a-Ga-Zn-O (cation ratio Ga:Zn = 1:1), O atom (bonded to 1 Ga and 3 Zn; 2.84 Å from the defect) at an O vacancy (charge 0; the missing O was bonded to 1 Ga and 2 Zn; nearest metals Ga at 1.5 Å, Zn at 1.8 Å, Zn at 2.1 Å, Ga at 2.8 Å and Ga at 3.3 Å)
functional: HSE06 on r2SCAN geometries
remark: such values missed their lab check; a learned potential made the glass
C_Q(¹⁷O): 3.46 MHz

the reaction SiH2I2* → SiHI2* + H* on Si-terminated PtSi(011) (axes b < a < c) precovered with 10.1 F per nm², 1.58 nm² cell
functional: rev-vdW-DF2
remark: this method missed its lab check on clean surfaces' barriers; the surface itself rearranges; the layer rearranges into a lower form than its reference; an adsorbed state may be short-lived; it may split as it lands; the layer has a lower arrangement that the search missed; counts from the reactant's rearranged layer; the top may be too high, as its layer is in a higher form than the reactant's; may include a further rebuilding of the surface
activation barrier relative to the adsorbed reactant: 0.30 eV